Within LAK on r2SCAN geometries, an O atom (bonded to 1 In and 2 Ga; to 1 In, 2 Ga and 1 Zn without the defect; 3.32 Å from the defect) at an O vacancy holding one H (charge -1; as H on metal; the missing O was bonded to 1 In, 1 Ga and 2 Zn; nearest metals Ga at 1.9 Å, In at 2.2 Å, Zn at 2.2 Å, Zn at 2.7 Å and Zn at 3.6 Å) in amorphous InGaZnO4 quenched at 270 K/ps (remark: such values missed their lab check; a learned potential made the glass; it may ionize in a larger cell; metals trap two of the electrons, and in HSE06 such forms are almost never as stable as charge +1) is found to have a ¹⁷O quadrupolar coupling constant C_Q of 3.31 MHz.
Within ωB97M-V//r2SCAN+rVV10, the etch step (*O)Si(OH)3 + H2O(g) + H2O(g) → *OH + H2O(g) + Si(OH)4(g) (H2O breaking the last Si-O back bond, with a second H2O as the proton's relay; once the site has reacted with 2 H2O) on hydroxylated α-cristobalite SiO2(101) with 4.9 single silanols per nm² (surface area of 1.63 nm² per cell) (remark: r2SCAN+rVV10 missed its lab check on barriers; a higher saddle may lie on the way; the saddle covers only a later part of the step; the saddle covers only part of the step) is found to have an E_a,rev (from the adsorbed products) of 2.19 eV.